Calculated properties

GGA-PBEsol gives FeAlF5 (Immm) (+1.5% uniaxial strain along [010]) a longest Fe bond length in the first coordination shell of 1.931 Å and a ⟨ε⊥⟩ of -0.207 %.

GGA-PBE predicts that marcasite-type FeSe2 (Pnnm, No. 58) (uniaxially strained by -1.2% along [010]) (remark: doubtful) has a longest Fe bond length in the first coordination shell of 2.376 Å and a ⟨ε⊥⟩ of 0.177 %.

GGA-PBE predicts that MnFeCo2Ni4 (Pmm2, No. 25) has a longest Fe bond length in the first coordination shell of 2.516 Å.

GGA-PBEsol gives Fe3Co2Ni7 (Pmm2, No. 25) (biaxial ε∥ = +2.4%, (001) plane) a longest Fe bond length in the first coordination shell of 2.523 Å and a strain perpendicular to the (001) plane of -2.768 %.

GGA-PBEsol gives FeNi7 (Cmmm, No. 65) (uniaxially strained by +1.2% along [001]) a longest Fe bond length in the first coordination shell of 2.487 Å and a ⟨ε⊥⟩ of -0.349 %.

GGA-PBEsol gives FeCo2Sn3 (Cmmm, No. 65) (uniaxially strained by -0.5% along [100]) a longest Fe bond length in the first coordination shell of 2.613 Å and a ⟨ε⊥⟩ of 0.130 %.

GGA-PBEsol predicts that FeCo2Pt (Pmm2) has a longest Fe bond length in the first coordination shell of 2.648 Å.

LDA gives HFeO2 (Pmn2_1, No. 31) a longest Fe bond length in the first coordination shell of 1.912 Å.

GGA-PBE predicts that MnFeCo2 (P2/m, No. 10) (uniaxially strained by +3% along [100]) has a longest Fe bond length in the first coordination shell of 2.550 Å and a ⟨ε⊥⟩ of -0.653 %.

LDA gives Fe3NiB2 (Fmm2) a longest Fe bond length in the first coordination shell of 2.637 Å.

GGA-PBEsol predicts that Fe4Ni (Fmmm, No. 69) (biaxial ε∥ = -1%, (001) plane) has a longest Fe bond length in the first coordination shell of 2.428 Å and a strain perpendicular to the (001) plane of 0.772 %.

r²SCAN predicts that berthierite (FeSb2S4) (Pnma, No. 62) (at 2 GPa) has a longest Fe bond length in the first coordination shell of 2.372 Å and a change in cell volume of -4.095 %.

r²SCAN gives Y3Sc3FeSb2 (Amm2, No. 38) (uniaxially strained by +1% along [010]) a longest Fe bond length in the first coordination shell of 2.899 Å and a ⟨ε⊥⟩ of -0.259 %.

GGA-PBEsol predicts that FeSn2 (Fmmm, No. 69) (uniaxially strained by +2% along [001]) has a longest Fe bond length in the first coordination shell of 2.782 Å and a ⟨ε⊥⟩ of -0.340 %.

GGA-PBEsol gives oP10-FeB4 a longest Fe bond length in the first coordination shell of 2.233 Å.

GGA-PBEsol predicts that FeCoB2 (Pmc2_1, No. 26) has a longest Fe bond length in the first coordination shell of 2.117 Å.

GGA-PBEsol gives MnFeCoNi5 (Pmm2, No. 25) (biaxial ε∥ = +3.6%, (001) plane) a longest Fe bond length in the first coordination shell of 2.566 Å and a strain perpendicular to the (001) plane of -4.386 %.

GGA-PBE gives MnFe3 (C2/m, No. 12) (biaxial ε∥ = -1%, (001) plane) (remark: doubtful) a longest Fe bond length in the first coordination shell of 2.516 Å and a strain perpendicular to the (001) plane of 0.476 %.

GGA-PBEsol gives FeNiB2 (P2_1/m, No. 11) (uniaxially strained by -0.75% along [100]) a longest Fe bond length in the first coordination shell of 2.125 Å and a ⟨ε⊥⟩ of 0.265 %.

GGA-PBEsol predicts that Pt3Fe (Cmmm, No. 65) (biaxial ε∥ = +1.5%, (001) plane) has a longest Fe bond length in the first coordination shell of 2.757 Å and a strain perpendicular to the (001) plane of -1.128 %.

GGA-PBEsol predicts that MnFe2 (C2/m, No. 12) (biaxial ε∥ = +1.5%, (001) plane) has a longest Fe bond length in the first coordination shell of 2.518 Å and a strain perpendicular to the (001) plane of -0.864 %.

GGA-PBE predicts that FeCoB (Amm2, No. 38) (uniaxially strained by +1.5% along [100]) has a longest Fe bond length in the first coordination shell of 2.705 Å and a ⟨ε⊥⟩ of -0.470 %.

GGA-PBEsol predicts that Fe2CoPt2Ir3 (Pmm2, No. 25) (biaxial ε∥ = -1%, (010) plane) has a longest Fe bond length in the first coordination shell of 2.733 Å and a strain perpendicular to the (010) plane of 1.059 %.

GGA-PBEsol gives Fe4Co5Pt (Cmmm, No. 65) (uniaxially strained by +0.5% along [001]) a longest Fe bond length in the first coordination shell of 2.845 Å and a ⟨ε⊥⟩ of -0.161 %.